Calculated properties

formula	space group	case	theory	remark	result
BaCu₂O₂	I4₁/amd, No. 141	at 9 GPa	r²SCAN	doubtful: the differences between the cells may be largely numerical noise or rounding	lowest optical phonon at the zone centre (negative if imaginary) 25.99 cm⁻¹
Ba₂Lu₂O₅	P4/mmm, No. 123	-	HSE06	-	calculated band gap 3.43 eV